| Formula | Space group | Case | Theory | Remark | Result |
|---|---|---|---|---|---|
| SrYSe2F | P4/nmm, No. 129 | - | GGA-PBEsol | - | length of lattice vector a 4.053 angstrom; c-axis length 14.30 angstrom; density 4.998 g/cc; average nearest-neighbour interatomic distance 2.603 angstrom; smallest interatomic separation 2.464 angstrom |
| Co2Ni | I41/amd, No. 141 | - | BEEF-vdW | - | DOS near EF (about ±0.4 eV) 1.042 states/eV per atom; spin polarization near the Fermi level -69.74 %; highest spin magnetic moment among all atomic sites 1.663 μ_B |
| RbTl2InBr4 | P2/m | neutral Tl vacancy (site 2 of 2), 32-atom cell, from the pure elements | GGA-PBEsol | - | defect formation enthalpy ΔHf 1.45 eV |
| CsK2OsO4 | I-4m2 | (100) surface, 6.4 Å film | GGA-PBEsol | - | workfunction 2.58 eV |
| MoRu3Al2 | P4/mmm | - | PET-OMAD-S (machine-learned potential) | - | cell volume per atom 13.6 Å³ per atom |
| Al8C3N4 | R-3m, No. 166 | aluminum-site silver (next to 3 C), 1 in every 24 substituted | r²SCAN+SOC | doubtful: it includes the strain energy of another functional's geometry | energy of substitution 5.75 eV |
| BaIrO5 | P-1 | (010) surface, 11.6 Å film | GGA-PBEsol | - | surface formation energy 0.37 J/m² |
| ordered In0.5Al0.5S(100) slab | C2, No. 5 | film 10.0 angstroms in thickness | HSEsol | doubtful: it includes the strain energy of another functional's geometry | surface formation energy 0.10 J/m² |